Calculated properties

hafnium indium carbide MAX phase was studied in DFT-PBEsol, where its electrical resistivity at 300 K equals 12 uOhm cm. Experimentally, it has a resistivity of 19 μΩ cm (300 K).
RbOs$_{2}$P$_{2}$ (No. 139) was studied in DFT-r2SCAN, where its electrical resistivity at 300 K equals 19 uOhm cm.
LaMgSn (No. 139) was studied in DFT-PBEsol, where its electrical resistivity at 300 K equals 61 uOhm cm.
Within DFT-r2SCAN, L12 yttrium trialuminide is found to have an electrical resistivity at 300 K of 8 uOhm cm.
rock-salt scandium monoxide was studied in DFT-PBEsol, where its electrical resistivity at 300 K equals 23 uOhm cm.
Within DFT-PBEsol, YCuIn (P-62m) is found to have an electrical resistivity at 300 K of 26 uOhm cm.
PdPtBi$_{2}$ (No. 164) was studied in DFT-r2SCAN, where its electrical resistivity at 300 K equals 13 uOhm cm.
Within DFT-PBEsol, LiIrAuIn$_{4}$ (No. 123) is found to have an electrical resistivity at 300 K of 14 uOhm cm.